Simulation summary

DFT-r2SCAN run on Ta2BP in P6_3/mmc, No. 194 finished: density = 12.00 g/cm3, formation energy ΔE_cp relative to the most competing phases = 22 meV per atom, cohesive energy (E_coh) = 7.31 eV per atom, density of states at the Fermi level = 0.21 per eV per atom
DFT-r2SCAN run on LiAu2Sn in Fm-3m, No. 225 finished: density = 11.92 g/cm3, cohesive energy (E_coh) = 3.27 eV per atom, density of states at the Fermi level = 0.269 per eV per atom
DFT-r2SCAN run on La3Cu3Sb4 in I-43d finished: density = 7.52 g/cm3, formation energy ΔE_cp relative to the most competing phases = -5 meV per atom, cohesive energy (E_coh) = 4.32 eV per atom
r2SCAN+D4 run on Y3Cl7 in P3m1, No. 156 finished: density = 2.80 g/cm3, formation energy ΔE_cp relative to the most competing phases = 155 meV per atom
DFT-r2SCAN run on lithium magnesium germanate in P4_122, No. 91 finished: density = 4.24 g/cm3, formation energy ΔE_cp relative to the most competing phases = 27 meV per atom, cohesive energy (E_coh) = 4.82 eV per atom
DFT-r2SCAN run on SrGa2Br5F in P2_12_12_1, No. 19 finished: density = 3.89 g/cm3, formation energy ΔE_cp relative to the most competing phases = 53 meV per atom, cohesive energy (E_coh) = 3.33 eV per atom
r2SCAN+rVV10 run on La2SiBr2 in P2_1/m, No. 11 finished: density = 5.39 g/cm3, formation energy ΔE_cp relative to the most competing phases = 26 meV per atom, cohesive energy (E_coh) = 4.87 eV per atom, density of states at the Fermi level = 0.16 per eV per atom
r2SCAN+rVV10 run on Li2ZnO2 in P4_2/nmc, No. 137 finished: density = 3.89 g/cm3, formation energy ΔE_cp relative to the most competing phases = 44 meV per atom, cohesive energy (E_coh) = 3.97 eV per atom
DFT-r2SCAN run on CaZn(SeO3)2 in P21/c finished: density = 4.66 g/cm3, formation energy ΔE_cp relative to the most competing phases = 51 meV per atom, cohesive energy (E_coh) = 4.14 eV per atom
DFT-r2SCAN run on AgBi2 in R3m, No. 160 finished: density = 9.72 g/cm3, formation energy ΔE_cp relative to the most competing phases = 221 meV per atom, cohesive energy (E_coh) = 2.26 eV per atom, density of states at the Fermi level = 0.43 per eV per atom
r2SCAN+U run on Sr2BiCoO6 in P-1, No. 2 finished: density = 6.79 g/cm3, formation energy ΔE_cp relative to the most competing phases = 27 meV per atom
DFT-r2SCAN run on La4Al in I4/m, No. 87 finished: density = 6.09 g/cm3, formation energy ΔE_cp relative to the most competing phases = 51 meV per atom, cohesive energy (E_coh) = 4.02 eV per atom, density of states at the Fermi level = 1.09 per eV per atom
DFT-r2SCAN run on Sb3O3(BO3) in P63/m finished: density = 3.97 g/cm3, formation energy ΔE_cp relative to the most competing phases = 25 meV per atom, cohesive energy (E_coh) = 4.76 eV per atom
DFT (LDA) run on ilmenite-type TiSnO3 in R-3, No. 148 finished: density = 4.91 g/cm3
r2SCAN+rVV10 run on NaY4C2H in R-3m, No. 166 finished: density = 3.93 g/cm3, formation energy ΔE_cp relative to the most competing phases = 59 meV per atom, cohesive energy (E_coh) = 4.93 eV per atom, density of states at the Fermi level = 0.48 per eV per atom
r2SCAN+rVV10 run on HOF in P2_12_12_1, No. 19 finished: density = 2.23 g/cm3, formation energy ΔE_cp relative to the most competing phases = 665 meV per atom, cohesive energy (E_coh) = 2.50 eV per atom